DFT results

Compound & Space group & System & Functional & Result \\
\hline
C49 titanium disilicide & - & - & PBEsol+DMFT & long-time d-shell moment in the paramagnet (maximum over sites) 0.039 μB; maximum short-time (τ = 0) d-shell moment 1.633 μB; quasiparticle mass renormalization 1.102 \\
TiFeCoSi & F-43m & +0.75% biaxial strain in the (001) plane & PBEsol+DMFT & long-time d-shell moment in the paramagnet (maximum over sites) 0.501 μB; maximum short-time (τ = 0) d-shell moment 1.696 μB; quasiparticle mass renormalization 1.780 \\
tetragonal Cu$_5$NiCo$_2$ & I4/mmm & - & PBEsol+DMFT & long-time d-shell moment in the paramagnet (maximum over sites) 1.491 μB; maximum short-time (τ = 0) d-shell moment 1.774 μB; quasiparticle mass renormalization 5.187 \\
tetragonal Zr$_7$Mo & P4/mmm & on the lattice of Ta7Mo & PBEsol+DMFT & long-time d-shell moment in the paramagnet (maximum over sites) 0.149 μB; maximum short-time (τ = 0) d-shell moment 1.748 μB; quasiparticle mass renormalization 1.019 \\
monoclinic Al$_2$ScPd$_2$ & C2/m & on the lattice of Mg2ScPd2 & PBEsol+DMFT & long-time d-shell moment in the paramagnet (maximum over sites) 0.000 μB; maximum short-time (τ = 0) d-shell moment 0.718 μB; quasiparticle mass renormalization 1.008 \\
cubic FeGaGe & F$\bar{4}$3m & - & PBEsol+DMFT & long-time d-shell moment in the paramagnet (maximum over sites) 0.647 μB; maximum short-time (τ = 0) d-shell moment 1.796 μB; quasiparticle mass renormalization 1.645 \\
orthorhombic TiFeO$_3$ & Amm2 & - & PBEsol+DMFT & long-time d-shell moment in the paramagnet (maximum over sites) 3.800 μB; maximum short-time (τ = 0) d-shell moment 3.833 μB \\
orthorhombic PtRh & Pmmn & - & PBEsol+DMFT & long-time d-shell moment in the paramagnet (maximum over sites) 0.206 μB; maximum short-time (τ = 0) d-shell moment 1.314 μB; quasiparticle mass renormalization 1.167 \\
tetragonal NbPd$_2$Zn$_3$ & P4mm & - & PBEsol+DMFT & long-time d-shell moment in the paramagnet (maximum over sites) 0.147 μB; maximum short-time (τ = 0) d-shell moment 1.782 μB; quasiparticle mass renormalization 1.082 \\
Na2LiRhH6 & P-3m1 & +1.6% biaxial strain in the (0001) plane & PBEsol+DMFT & long-time d-shell moment in the paramagnet (maximum over sites) 0.000 μB; maximum short-time (τ = 0) d-shell moment 1.038 μB \\
orthorhombic MnIr$_2$ & Cmmm & - & PBEsol+DMFT & long-time d-shell moment in the paramagnet (maximum over sites) 2.556 μB; maximum short-time (τ = 0) d-shell moment 3.066 μB \\
FePt2Sb & I4/mmm & on the lattice of FeRh2Sb & PBEsol+DMFT & long-time d-shell moment in the paramagnet (maximum over sites) 2.354 μB; maximum short-time (τ = 0) d-shell moment 2.582 μB \\